Cu(i) migration in cobalt disilicide (space group Fm-3m, No. 225) was studied in DFT (r2SCAN), where its QTAIM (Bader) net atomic charge of Cu at the saddle point equals 0.05 e, its local magnetic moment on Cu in the transition state equals 0.0 μB, its saddle-point relaxation volume equals 13.5 Å³, its minimum Cu-Si distance at the transition state equals 2.34 Å and its minimum Cu-Co distance at the transition state equals 2.56 Å.
Within hybrid DFT (HSE06), a single titanium atom adsorbed on a suspended SnO monolayer (remark: the defect holds the carrier little better than the perfect sheet does; the same atoms are lower as another defect; one charge is never the lowest in HSE06 (negative U); such values missed their lab check) is found to have a (0/1-) charge transition level above the VBM of 4.28 eV, a (0/1-) charge transition level below the CBM of -0.29 eV and a (0/-1) charge transition level relative to the vacuum level of -1.82 eV.
Within a collision-limit estimate on CCSD(T)//PBE0-D3(BJ), the gas-phase reaction [GaFCl2]2 → 2 GaFCl2 (remark: not checked against measurements) is found to have a log10 of an upper bound on the high-pressure rate constant in s⁻¹ at 200 °C of 1.7, a log10 of an upper bound on the high-pressure rate constant in s⁻¹ at 300 °C of 4.8 and a log10 of an upper bound on the high-pressure rate constant in s⁻¹ at 400 °C of 7.0.
Within DD-RSH-CAM, a hafnium dopant on a silicon site in α-quartz silicon(IV) oxide (remark: the carriers may be the host's own; a charge may not be stable) is found to have an upper limit of the stable charge-state range of 2 e.
Within scalar-relativistic LDA, a two-atom system of uncharged O and Re in free space (lowest electronic state found, relative to the separated-atom limit) (remark: not checked against measurements; lacks spin-orbit coupling, which matters here) is found to have a two-body interaction energy at 1.4 Å separation of -4.957 eV and a two-body interaction energy at 1.5 Å separation of -6.875 eV.
Within r²SCAN+rVV10, the etch step (*Ge)GeF3 + HCl(g) → *GeH + GeClF3(g) (HCl breaking the last Ge-Ge back bond; once the site has reacted with 2 HF) on dimerized Ge(100)-(2×1) with one terminal Ge-H bond per dimer atom (lateral cell size: 1.28 nm²) (remark: other bonds change too) is found to have a ΔE_ZPE, adsorbed reactant to TS of -0.08 eV and a ΔZPE (separated reactants → TS) of -0.04 eV.
An N atom (bonded to 3 Si at 1.71 to 1.78 Å; 1.8 Å from the defect's centre; 0.6 Å into the amorphous Si3N4 from the interface) at a Si dangling bond (backed by three N) (charge 0; spin moment 1 μB; 2.3 Å into the amorphous Si3N4 from the interface) in a stack of SiO2/Si3N4 (model 2) was studied in PBEsol ΔSCF on HSE06 geometries (remark: atoms' shifts narrowly missed their lab check; one small model of the interface; the mean of any spin-split line), where its core-level shift (CLS) of N 1s from its mean binding energy inside the pristine (defect-free) amorphous Si3N4 equals 0.34 eV.
Within optB88-vdW//r²SCAN+rVV10, the reaction O-[C4H12NSi]* + HfCp(OMe)3 → O-Hf(C5H5)(OMe)2* + [C4H12NSi]OMe (HfCp(OMe)3 = (cyclopentadienyl)trimethoxohafnium) at a full inhibitor layer of bis(dimethylamino)dimethylsilane (bound by SiMe2(NMe2)2 + H* → SiC4H12N* + C2H7N; 1.7 per nm²) on a-HfO2 (6.7 OH/nm²) (1.19 nm² periodic slab model) (remark: not checked against measurements; one patch of a glass that a learned potential made) is found to have a reaction energy from the separated reactants to the adsorbed products of -0.21 eV and a reaction energy between isolated reactants and isolated products of 0.10 eV.
Within DFT-PBEsol, wurtzite Al0.67Sc0.33N with La on 8.33% of the cation sites ((0001) film at -3% biaxial strain, one quasi-random Al28Sc16La4N48 cell) (remark: not checked against measurements) is found to have a static dielectric constant in the c-plane, strain-clamped of 12.01 and a κ_33 (static, fixed strain) of 14.80.
Within HSE06 on r²SCAN geometries, an O atom (bonded to 1 Ga and 3 Zn; 2.91 Å from the defect) at an O vacancy holding one H (charge -1; as H on metal; the missing O was bonded to 2 Ga and 1 Zn; nearest metals Ga at 1.7 Å, Zn at 1.8 Å, Ga at 2.5 Å, Zn at 3.1 Å and Zn at 3.3 Å) in amorphous oxide of Ga and Zn in the atomic ratio 1:5 (remark: such values missed their lab check; a learned potential made the glass; metals trap two of the electrons, and in HSE06 such forms are almost never as stable as charge +1) is found to have a nuclear quadrupole coupling constant C_Q of ¹⁷O of 2.73 MHz.
SiH2I2 adsorbed on Si-terminated PtSi(011) (axes b < a < c) precovered with 3.8 CH2CHCH2 per nm² (1.58 nm² cell) was studied in optB88-vdW//rev-vdW-DF2 (remark: the same calculation in rev-vdW-DF2 missed its lab check on clean surfaces), where its surface binding energy of the adsorbate, E_b (negative if bound) equals -0.70 eV.
Within r²SCAN on r²SCAN+rVV10 geometries, a C atom (in C6H18N3Si; bonded to 3 H and N; C-N 1.45 Å) of reacted SiH(NMe2)3 (split into C6H18N3Si (on Rh) and H (on Rh)) on bare Rh(111) surface (1.01 nm⁻² coverage) (remark: other products may be lower; the hole is probably overscreened in this small cell) is found to have a final-state Bader charge of C, including the core-hole charge of -0.75 e and an increase in the adsorbate's Bader electron population with the core hole (an overestimate of the charge transfer) of 0.54.
Within r²SCAN-D4//PBE0-D3(BJ), the gas-phase reaction Zn(acac)2(thf) → Zn(acac)2 + THF (acac: acetylacetonato, thf: tetrahydrofuran) (remark: not checked against measurements) is found to have a DH_298 (bond dissociation enthalpy) of 25.3 kJ/mol.
Within r²SCAN+rVV10, Ruddlesden-Popper Sr2TiO4 with 2 Ba for Sr in 4 formula units (lowest arrangement found, stress-free, space group Pmma) (remark: not checked against measurements) is found to have a largest deviation of O from its ideal lattice site of 0.10 Å.
The etch step (*Si)2(*SiF)Si• + Cl2(g) → (*Si)2(*SiF)SiCl + Cl(g) (the dangling bond taking Cl from Cl2) on Si(100)-(2×1), with one F on each dimer atom (1.18 nm² cell) was studied in RPBE//r²SCAN+rVV10 (remark: not checked against measurements; without the halogen atom's spin-orbit coupling), where its energy of adsorption before the reaction step (negative if bound) equals 0.10 eV.
Within r²SCAN+rVV10, the reaction Si-N + HF → Si-F + H-N of one molecule with one Si-N bond in Si3N4 (amorphous) (at one 1.66 Å bond picked for a low product, with the attacked Si bonded to 4 N, and the leaving N to 2 Si at an angle of 113° to the bond, in the product) (remark: a learned potential made the glass; the molecule splits at another bond first; the attacked bond doesn't fully break) is found to have an attacked-Si Bader charge of 3.14 e, a net Bader charge on the departing N of -1.95 e, a Bader charge on the F atom of the molecule of -0.88 e and a Bader effective charge of the H atom that undergoes transfer of 0.43 e.
the aqueous cleavage of the Si-O bond of Si(NHSiH3)(OSiH3)(OH)-OSiH3 (a cluster model of silicon oxynitride) by acid hydrolysis with H3O⁺ (3 further explicit waters, etchant at 1 mol/L, associative path) was studied in LC-ωPBE-D3(BJ)/SMD//B3LYP-D4 (remark: this method missed its lab check), where its TS4 Gibbs energy ΔG referenced to the separate reactants at 25 °C (Si–O bond rupture) equals 60.8 kJ/mol and its G_rel of the product complex (25 °C, reference: infinitely separated reactants) equals 45.0 kJ/mol.
the aqueous cleavage of the Si-N bond of Si(NH2)F2-NHSiH3 (a cluster model of silicon nitride) by F⁻ (3 further explicit waters, etchant at 1 mol/L, associative path) was studied in r²SCAN-D4/SMD//B3LYP-D4 (remark: this method missed its lab check), where its complexation free energy at 25 °C (reactant complex minus separated reactants) equals 22.3 kJ/mol, its G(TS1) − G(separated reactants) for Si–O formation at 25 °C equals 48.0 kJ/mol, its ΔG(INT1, adduct) at 25 °C relative to separated reactants equals 20.9 kJ/mol, its ΔG(separated reactants → TS2) at 25 °C with 2 H transfers in TS2 equals 37.6 kJ/mol, its Gibbs energy ΔG of the 2nd intermediate (addition complex) relative to the infinitely separated reactants at 25 °C equals 11.6 kJ/mol and its Gibbs free energy of TS3 (2 H transfers) relative to the separated reactants at 25 °C equals 5.0 kJ/mol.
HfCl4 adsorbed on a full inhibitor layer of isopropanol (bound by iPrOH → C3H7O* + ½ H2; 3.8 per nm²) on bare Ru(0001) (1.57 nm² cell) was studied in transition-state theory on optB88-vdW//r²SCAN+rVV10 (remark: not checked against measurements; it binds more strongly between the inhibitors; rates may be too high at low temperature; with estimated vibrations), where its log10 of the molecular desorption rate constant in s⁻¹ at 150 °C equals 11.6 and its log10 of the molecular desorption rate constant in s⁻¹ at 250 °C equals 12.6.
ZrO2 (polar orthorhombic, Pca2_1) co-doped with Gd on 6.25% and Ti on 3.12% of cation sites, with charge-compensating vacancies on 1.56% of the O sublattice (no applied stress, one quasirandom Zr29Gd2TiO63 supercell, lowest-energy route found for polarity inversion of 32 f.u., path unconstrained) was studied in r²SCAN+rVV10 (remark: not checked against measurements), where its energy barrier to polarisation reversal, ΔE_b equals 14.2 meV per formula unit.
Within HISS + transition-state theory with r²SCAN prefactors, oxygen vacancy in amorphous In–Ga–Zn–O (In:Ga:Zn = 1:3:2) (N = 168 atoms, sample 7) (remark: a learned potential made the glass; not checked against measurements) is found to have a log₁₀(D / cm² s⁻¹) in charge state +2 at 100 °C of -20.9, a log₁₀(D / cm² s⁻¹) in charge state +2 at 200 °C of -16.7, a log₁₀(D / cm² s⁻¹) in charge state +2 at 300 °C of -14.0 and a log₁₀(D / cm² s⁻¹) in charge state +2 at 400 °C of -12.1.
the (312) twin boundary in θ-CuAl2 was studied in DFT-PBEsol (remark: not checked against measurements), where its excess energy of the grain boundary per unit area equals 0.338 J/m^2.
Within DFT (r2SCAN), wurtzite Al0.67Sc0.33N with Gd on 12.5% of the cation sites (stress-free, one quasi-random Al26Sc16Gd6N48 cell) is found to have a static dielectric constant in the c-plane, strain-clamped of 10.63 and a κ_33 (static, fixed strain) of 14.90.
gaseous IrCp(chd)⁺ (doublet, cation of: (1,3-cyclohexadiene)(cyclopentadienyl)iridium) was studied in ωB97X-D3(BJ), where its q_Hirshfeld(Ir) equals 0.28 e, its cyclopentadienyl Hirshfeld charge q(Cp) equals 0.35 e, its Hirshfeld charge on the 1,3-cyclohexadiene ligand equals 0.37 e, its Hirshfeld N_α − N_β for the Ir atom equals 0.48, its Hirshfeld α − β electron population of the cyclopentadienyl ligand equals 0.21 and its Hirshfeld spin population on the 1,3-cyclohexadiene ligand equals 0.30.